Simulation summary

According to r2SCAN+rVV10, CaRu2O6 [Imm2] has a density of 5.30 g/cm3 and a cohesive energy E_c of 5.20 eV per atom.
According to PBEsol, tetragonal Ni7CuAs [P42/mnm, no. 136] has a density of 9.42 g/cm3 and a Fermi-level density of states of 1.17 per eV per atom.